First-principles data

HSE06 run on IrIBr2 [#5] finished: hole mass (harmonic mean over directions) = 1.726 m_e
MS0 run on LiZrCu4 intermetallic [#216] finished: density of states within about 0.4 eV of the Fermi level = 0.509 states/eV per atom
HSE06 run on Fe5Si3 [I4/mcm], Ga substituting for Si (next to 8 Fe and 2 Si), 1 in 12 (remark: doubtful: the cells may be in different spin or electronic states, so their differences needn't come from the stated change) finished: density of states within about 0.4 eV of the Fermi level = 0.277 states/eV per atom, spin polarisation near the Fermi level = -10.91 %, net spin moment of the cell = 42.59 μB, largest spin moment on one atom = 2.639 μB
r²SCAN+rVV10 run on V2WMoTe8 [P3m1], neutral Te vacancy (site 7 of 8), 48-atom cell, from the pure elements finished: formation energy = 1.6 eV
EAM (force field) run on Fe3Ni2Pd3 intermetallic [#65] finished: shear modulus (Hill average) = 45.22 GPa, Young's modulus (Hill average) = 123.8 GPa, highest zone-centre vibration of the computed cell = 255.6 cm⁻¹, energy of mixing from Fe3Pd5 and Fe3Ni5 in the Cmmm structure = 27.03 meV/atom, Poisson's ratio (Hill average) = 0.369, longitudinal speed of sound in a polycrystal = 4.724 km/s
PET-OMat-S (machine-learned potential) run on Ga3Al3PAs5 [#1], Si_As center (site 2 of 5), 1 in every 10 substituted finished: substitution energy = 1.6 eV
HSE06 run on Mo3S4 [R-3], I substituting for S (4-fold site), 1 in 16 (remark: doubtful: it includes the strain energy of another functional's geometry) finished: substitution energy = 0.9 eV
mBEEF run on MnGeTe3 [#148], 2D form, number of layers: 2 finished: density of states within about 0.2 eV of the Fermi level = 0.427 states/eV per atom, spin polarisation near the Fermi level = 99.88 %, largest spin moment on one atom = 4.184 μB
HSE06 run on Rh5Sn7 intermetallic [#107], Sn_Rh^{0} center (10-fold site), 36-site supercell, μ_Sn at the Sn-rich limit (remark: doubtful: it includes the strain energy of another functional's geometry) finished: formation energy = 0.8 eV
r²SCAN-L run on Au5GaSn4 [P1], neutral Sn-on-Au antisite (site 5 of 5), 30-atom cell, from the pure elements (remark: doubtful: it includes the strain energy of another functional's geometry) finished: formation energy = 0.8 eV
GGA-PBEsol run on Nb4ZnAlC2 (niobium zinc aluminum carbide) [#187], W_Nb center (site 1 of 2), 1 in every 16 substituted finished: density of states within about 0.4 eV of the Fermi level = 0.442 states/eV per atom
r²SCAN run on In6AlP4As3 [Cm], neutral Al-on-As antisite (site 1 of 3), 42-atom cell, from the pure elements finished: formation energy = 2.7 eV